Calculated properties

At the transition-state theory on RPBE with r2SCAN+rVV10's prefactor level, an isolated Ni adatom on the bare TiC(100) surface (remark: the same calculation in r2SCAN+rVV10 missed its lab check on barriers) shows a k<sub>hop</sub> per path along the easiest direction (T = 25 °C) of 6.8e+10 s⁻¹ and a k<sub>hop</sub> per path along the easiest direction (T = 100 °C) of 1.6e+11 s⁻¹.
At the detailed balance with unit sticking on rev-vdW-DF2 level, CuI adsorbed on Al/Cu-terminated η2-CuAl(001) (axes b < c < a) (remark: this method missed its lab check on binding energies) shows a log10 of the rate constant for desorption in s⁻¹ at 200 °C of -18.4, a log10 of the rate constant for desorption in s⁻¹ at 300 °C of -12.4 and a log10 of the rate constant for desorption in s⁻¹ at 400 °C of -8.3.
At the r2SCAN level, a recoiling Te atom in Sb<sub>2</sub>Te<sub>3</sub> (tetradymite structure, bonded to 6 Sb, 140-atom cell at 0 K, at r2SCAN+rVV10's lattice, kicked about 3° off the line of one of its bonds, towards that neighbour, 3° from pointing at a bonded neighbour, 132° from the c axis, on a line that passes 0.2 Å from the Sb atom 3.2 Å ahead, one trajectory after a recoil of 9.09 eV) (remark: not checked against measurements) shows a highest potential energy of any trajectory frame, referenced to the ideal crystal of 6.46 eV.
At the RPBE//r2SCAN+rVV10 level, the etch step *Al + *OH + HBr(g) → *Al-Br + H2O(g) (HBr turning OH into H2O) on AlN(0001), with OH on three in four of the top Al atoms and H2O on the rest (1.00 nm² cell) (remark: not checked against measurements; a higher saddle may lie on the way; other bonds change too; the polar slab has an unscreened field; the saddle covers only a later part of the step; the saddle may be that of another motion; the surface is metastable, as it has a lower form) shows a kinetic barrier from the starting point of the reaction pathway of 0.57 eV and a ΔE‡ measured from the separated reactants of 0.30 eV.
According to RPBE, substitutional Cl on Si sites at the (101) twin boundary in C54 TiSi<sub>2</sub> (1.24 solute atoms per nm², with a the shortest axis and c the longest) (remark: not checked against measurements; the solute's site lies off the boundary plane) has a segregation energy at the most favorable site relative to the corresponding bulk TiSi<sub>2</sub> site, negative if segregating of 0.01 eV.
According to r2SCAN+rVV10, a Na adatom on Ir(111) (remark: this method missed its lab check on metal adatoms) has an adatom adsorption energy E<sub>ads</sub> (gas-phase atom as zero, negative if bound) of -2.853 eV.
At the HSE06 on r2SCAN geometries level, an In atom (neighbours O at 2.10, 2.12, 2.14, 2.22, 2.24 and 2.32 Å; nearest metal In at 3.07 Å; 2.73 Å from the defect) at interstitial H (charge +1; as a hydroxyl; nearest metals Zn at 2.4 Å, Ga at 2.4 Å, In at 2.6 Å, In at 2.6 Å and In at 2.7 Å) in a-In–Ga–Zn–O with cation ratio In:Ga:Zn = 1:2:1 (remark: such values missed their lab check, which had only other elements; a learned potential made the glass; the sign means little, as η is near 1) shows a ¹¹⁵In quadrupole coupling C_Q (eQV_zz/h) of 211 MHz and a quadrupole asymmetry parameter η of 0.97.
According to r2SCAN with semicore states, a Ga atom (bonded to 5 O at 1.88 to 2.04 Å) in In-Ga-O in the amorphous phase (In:Ga at. ratio 1:2) (defect-free, quenched sample 8) (remark: such values missed their lab check; a learned potential made the glass) has a ⁷¹Ga quadrupolar coupling constant C_Q of -28.8 MHz.